First-principles data

crystal	symmetry	case	functional	remark	computed band-gap energy [eV]	experiment
BaSr₂TiO₅	P4/mmm	-	DFT-HSE06	-	2.88	-
Na₂Sr₂O₃	R-3m	start: r²SCAN	GW (G0W0@r2SCAN)	-	5.41	-
K₂PtAs₂	Cmcm	-	DFT-HSE06	-	1.64	-
TlF	P213	-	DFT-HSE06	-	3.76	-
InZrTaN₄	Imma	-	DFT-r2SCAN	-	0.72	-
CaWN₃	P1	-	DFT-HSE06	-	1.84	-
MgTiN2	Pmmn	-	DFT-HSE06	-	1.64	-
Pb₄Sn(CO₃)₅	P1	-	DFT-HSE06	-	4.28	-
LiNbWO₆	R3	-	DFT-HSE06	-	4.43	-
Sr2TaSbO6	C2/m	-	DFT-HSE06	-	2.42	-
KNaTeS₂	Cmc2₁	-	DFT-HSE06	-	1.44	-
lithium perrhenate	F-43m	-	DFT-HSE06	-	5.96	-
SrCaI₂F₂	P4mm	-	r2SCAN+rVV10	-	4.64	-
NaYI₄	P2/m	-	DFT-HSE06	-	3.23	-
FeAs₂P₂	C222₁	-	DFT-HSE06	-	1.52	-
trigonal GST-225	-	-	G0W0 with spin-orbit coupling	-	0.36	optical gap = 0.5 eV (hexagonal)
Ca₂WO₂N₂	Imma	-	DFT-HSE06	-	3.46	-
BaAgAuSe2	I-4m2	-	r2SCAN+rVV10	-	0.50	-
tetragonal cesium perrhenate	I4₁/amd	-	DFT-HSE06	-	5.87	-
Pa₂Ir₃Al₉	Cmcm	-	DFT-PBEsol	-	0.00	-
Nb₂Se₃Cl₄	P1	-	r2SCAN+rVV10	-	1.37	-
Zn₄PtO₅	P4₂/mmc	-	DFT-r2SCAN	-	0.00	-
InSnSBr	Pmn2₁	-	DFT-HSE06	-	1.21	-
K2BiH	Cmcm	-	G0W0 with spin-orbit coupling	-	1.66	-
cobalt oxide hydroxide	Pnnm	treated as non-magnetic	r2SCAN+U	-	2.07	-
LiBeBN₂	Pmm2	-	DFT-r2SCAN	-	2.42	-
ThMg₂Sn₂	P-3m1	-	DFT-HSE06	-	0.00	-
Pb₂HoSbO₆	P2₁/c	-	DFT-HSE06	4f levels left out	3.77	-
Re2O5(OH)	Amm2	-	DFT-r2SCAN	-	0.00	-
lead(II) sulfide	Cmcm	-	r2SCAN+rVV10	-	1.33	PbS (cubic, Fm-3m): band gap = 0.41 eV (298 K)
palladium(II) oxychloride	I4₁/amd	-	DFT-HSE06	-	2.52	-
LiZnSbO4	Imma	-	DFT-HSE06	-	3.36	-